First-principles data

Ta2MoWCN [P2/m], 2 + 2 superlattice by r2SCAN meta-GGA -> avg. distance from W to its 3 NNs 2.153 angstrom, avg. distance from Mo to its 3 NNs 2.155 angstrom